First-principles data

Within DFT (r2SCAN), amorphous ZrO₂ with a crystalline Pt₃Ta overlayer, with 7 interfacial O atoms per nm² (remark: a learned potential made the glass) is found to have a vacuum work function of the separated metal slab of 5.954 eV and a work of separation W_sep without relaxation of 3.410 J m⁻².
a film of amorphous Ba₀.₆Sc₀.₄O₁.₂ on GaN was studied in dielectric-dependent PBE0 (remark: a learned potential made the glass), where its theoretical forbidden gap width of the dielectric equals 4.775 eV.
rhombohedral TlErS₂ (0001) with a cubic BaS (100) overlayer was studied in r2SCAN+rVV10 with HSE06 band edges (remark: 4f levels left out), where its valence band offset E_v(BaS) − E_v(TlErS₂) equals -1.04 eV and its conduction band offset E_c(BaS) − E_c(TlErS₂) equals 0.21 eV.
trigonal SiO₂ (101̄0) with a zinc-blende BN (110) overlayer was studied in r2SCAN+rVV10, where its shortest interatomic distance across the interface equals 1.42 Å and its dipole-induced potential shift at the interface equals -1.57 eV.
Sb impurity on the P site at the Au(001)/InP(001) interface (1.43×10¹⁴ cm⁻²) was studied in DFT (r2SCAN) (remark: an idealized interface; this method failed its lab check on Si and Ge), where its electron Schottky barrier height equals 0.33 eV and its p-type SBH equals 0.70 eV.
Within r2SCAN+rVV10, Fm-3m MgS(100) on P4mm PbTiO3(100) is found to have a W_sep of 0.69 J m⁻², a shortest interatomic distance across the interface of 2.09 Å and a dipole-induced potential shift at the interface of 0.48 eV.
P-Ti₃AlC (110) with a cubic FeRh (110) overlayer was studied in r2SCAN+rVV10, where its W_sep equals 4.44 J m⁻² and its shortest interatomic distance across the interface equals 2.58 Å.
Bi₂Se₃ monolayer/Cr (100) was studied in r2SCAN+rVV10 (remark: the sheet didn't stay whole), where its ideal work of separation (unrelaxed) equals 5.609 J m⁻², its vertical separation d_z at the interface equals 1.498 Å, its contact work function equals 4.125 eV and its vacuum-level shift ΔE_vac upon sheet adsorption equals 1.131 eV.